First-principles data

Crystal & Case & Theory & Remark & Density of states within about 0.4 eV of the Fermi energy [states/eV per atom] \\
\hline
WNbS$_3$Se & neutral $\mathrm{Se_{S}}$ (site 2 of 3) in a sheet, 36-atom cell & hybrid DFT (HSE06) & doubtful: the cells may be in different spin or electronic states, so their differences needn't come from the stated change & 0.274 \\